First-principles data

3C-SiC (F-43m), Co on Si's site, charge +1, no free-carrier scattering, 1e20 defects/cm³ by HSE06 (partly with r²SCAN force constants) + T-matrix and Boltzmann transport (remark: the same calculation in r2SCAN missed its lab check on dopants that give free carriers; the defect's scattering is probably a little low; from a small supercell, whose images affect the defect strongly) -> mean phonon-defect scattering rate (2 THz) 0.13 ns⁻¹, mean phonon-defect scattering rate (3 THz) 0.77 ns⁻¹, mean phonon-defect scattering rate (4 THz) 3.3 ns⁻¹, mean phonon-defect scattering rate (6 THz) 82 ns⁻¹, mean phonon-defect scattering rate (8 THz) 120 ns⁻¹, mean phonon-defect scattering rate (12 THz) 70 ns⁻¹